First-principles data

formula; symmetry; system; functional; remark; result
rutile germanium dioxide; P4₂/mnm, No. 136; Vac_Ge, spin magnetic moments of 2 and 1 μB in charge states -2 and -3, respectively; DD-r²SCAN; "the carrier changes its orbital on the way; from an extrapolated curve; such barriers missed their lab check, and real ones can be far lower"; "classical capture barrier from the configuration-coordinate curves (electron capture at charge -2) 0.11 eV; classical capture barrier from the configuration-coordinate curves (hole capture at charge -3) 0.23 eV"
β-gallium oxide; -; Mo_Ga, Ga site with O coordination number 6 and average bond distance 2.00 Å, supercell moment 1 μB for charge +2, 2 μB for charge +1; DD-r²SCAN; "the carrier changes its orbital on the way; from an extrapolated curve; such barriers missed their lab check, and real ones can be far lower"; classical capture barrier from the configuration-coordinate curves (electron capture at charge +2) 0.89 eV
monoclinic ZrO2; P21/c; N on O's site, on the O site with 3 Zr neighbours at a mean 2.09 Å, net spin 1 μB at charge +4 and 0 μB at charge +3, in a metastable form at charge +4; DFT-r2SCAN; "it has rearranged away from the named sites; one charge is never the lowest (negative U); the spin is unsure; the host also self-traps holes; from an extrapolated curve; such barriers missed their lab check, and real ones can be far lower"; "classical capture barrier from the configuration-coordinate curves (hole capture at charge +3) 0.05 eV; Marcus capture barrier (hole capture at charge +3) 0.05 eV"
wurtzite GaN; P63mc; In on Ga's site next to interstitial H, net spin 1 μB at charge 0 and 0 μB at charge -1, in a metastable form at charge 0; DFT-r2SCAN; "one charge is never the lowest (negative U); the pair isn't bound at some charges; from an extrapolated curve; such barriers missed their lab check, and real ones can be far lower"; classical capture barrier from the configuration-coordinate curves (hole capture at charge -1) 0.36 eV